Task: estimate the PBEsol ΔSCF on r2SCAN+rVV10 geometries result for a Hf atom (bonded to 4 I, and to O of the surface) of intact adsorbed HfI4 on hydroxylated m-HfO2(-111) with terminal and bridging OH coverages of 2.3 and 2.3 nm⁻² (coverage 0.76 per nm²) (remark: its lab check passed, but had no case like this; its calibration, in a metal, may not carry over; at best metastable, as a reacted form is lower; a bond of the surface opens; less sure for a transition metal in a compound).
Answer: hafnium 4f7/2 ionisation energy referred to the adsorbate-free surface's vacuum level after calibration against a single measured line 21.74 eV